Calculated properties

Ge (Fd-3m), under negative hydrostatic pressure
functional: r²SCAN
length of the most stretched Ge–Ge bond at 10% mean linear strain: 2.706 angstrom
length of the most stretched Ge–Ge bond at 12% mean linear strain: 2.755 angstrom
length of the most stretched Ge–Ge bond at 14% mean linear strain: 2.804 angstrom
length of the most stretched Ge–Ge bond at 16% mean linear strain: 2.854 angstrom
length of the most stretched Ge–Ge bond at 18% mean linear strain: 2.903 angstrom
length of the most stretched Ge–Ge bond at 20% mean linear strain: 2.952 angstrom